We ran DFT-r2SCAN on the 4H-metallic silver (10-10) surface (top layer Ag, then 2 Ag) and found that its isotropic part of the surface stress tensor (positive for tension) is 1.0 N/m.

We ran DFT-r2SCAN on the epsilon-Cu3Sn (0 1 0) surface (space group Pmmn) (top layer half a layer of CuSn, then 2 Cu) and found that its isotropic part of the surface stress tensor (positive for tension) is 0.8 N/m.